Calculated properties

Task: estimate the PET-OMat-S (machine-learned potential) result for NiCoB2 in Amm2.
Answer: energy of formation -0.29 eV/atom

Task: estimate the SevenNet-l3i5 (machine-learned potential) result for Zr3CeO8 in Pm-3m.
Answer: energy of formation -3.30 eV/atom

Q: What does DFT (PBEsol) give for Al4SnGeSi2O14 in Cm (remark: doubtful: it includes the strain energy of another functional's geometry)?
A: The energy of formation is -2.61 eV/atom.

Q: What does MACE-MPA-0 (machine-learned potential) give for SiGe in Amm2?
A: The energy of formation is 0.01 eV/atom.

Task: estimate the rev-vdW-DF2 result for NbCrSe4 in Pmn21.
Answer: energy of formation -0.64 eV/atom

Q: What does PET-OMat-S+D3(BJ) (machine-learned potential) give for BaSbBr in Fdd2?
A: The energy of formation is -1.08 eV/atom.

Q: What does DFT (PBE) give for MoCrRe2O12 in I4/mmm?
A: The energy of formation is -1.69 eV/atom.

Q: What does r2SCAN meta-GGA give for PtPd3Sc4Sb4 in P-43m?
A: The energy of formation is -1.19 eV/atom.

Task: estimate the rev-vdW-DF2 result for In2AlP2As in P3m1 (remark: doubtful: it includes the strain energy of another functional's geometry).
Answer: energy of formation -0.30 eV/atom

Task: estimate the DFT (PBE) result for MoHfN2 in P-6m2 (remark: doubtful: it includes the strain energy of another functional's geometry).
Answer: energy of formation -0.87 eV/atom

Task: estimate the PBE+SOC result for GaSb3SeTe5 in Pm (remark: doubtful: it includes the strain energy of another functional's geometry).
Answer: energy of formation -0.16 eV/atom

Q: What does r2SCAN+D4 give for InSbSe3 in R3m?
A: The energy of formation is -0.48 eV/atom.

Q: What does DFT-LDA give for ScNaK2F6 in P4/mmm?
A: The energy of formation is -3.70 eV/atom.

Q: What does r2SCAN+rVV10 give for a free-standing 2D crystal of romarchite (SnO) (1 monolayer)?
A: The energy of formation is -1.32 eV/atom.

Q: What does MACE-MPA-0 (machine-learned potential) give for GaAl3O6 in Pm?
A: The energy of formation is -2.75 eV/atom.

Task: estimate the SevenNet-l3i5 (machine-learned potential) result for Y4SbAsS3 in P-6m2.
Answer: energy of formation -1.50 eV/atom

Task: estimate the r2SCAN+rVV10 result for RuTiCa2O6 in P4/mmm (remark: doubtful: it includes the strain energy of another functional's geometry).
Answer: energy of formation -2.76 eV/atom

Q: What does r2SCAN meta-GGA give for Al3Cu2 in P-3m1 (remark: doubtful: it includes the strain energy of another functional's geometry)?
A: The energy of formation is -0.19 eV/atom.

Task: estimate the SevenNet-l3i5 (machine-learned potential) result for Ni5Cu3 in I4/mmm.
Answer: energy of formation 0.02 eV/atom

Q: What does PBE+D3(BJ) give for TiHf2Se6 in R-3?
A: The energy of formation is -1.25 eV/atom.

Q: What does DFT-LDA give for rutile-type ZrO2 (remark: doubtful: it includes the strain energy of another functional's geometry)?
A: The energy of formation is -3.78 eV/atom.
Experiment gives ZrO2 (monoclinic, P21/c) a formation enthalpy of -261.5 kcal/mol (298 K).

Task: estimate the DFT-LDA result for a free-standing 2D crystal of GaInSe2 in Cm (1 monolayer) (remark: doubtful: it includes the strain energy of another functional's geometry).
Answer: energy of formation -0.47 eV/atom

Task: estimate the PBE+D4 result for Cu2SrN2 in P2/m (remark: doubtful: it includes the strain energy of another functional's geometry).
Answer: energy of formation 0.21 eV/atom

Q: What does MACE-MPA-0+D3(BJ) (machine-learned potential) give for a free-standing 2D crystal of MoW2S3Se3 in Cm (1 monolayer)?
A: The energy of formation is -0.68 eV/atom.